Calculated properties

According to HSE12s, MgCdTe₂ (110) in #26 (t_film = 11.9 Å) has an ionization potential of 6.1 eV. At the r2SCAN level, the (11-20) surface of MgCd3STe3 in P3m1 (11.1 Å film) shows an ionization potential of 5.6 eV. At the r2SCAN level, the (11-20) surface of LiUO3 in R3c (10.8 Å film) shows an ionization potential of 4.3 eV. According to HSE06, the (100) surface of SrS3 in P-421m (10.0 Å film) has an ionization potential of 5.8 eV.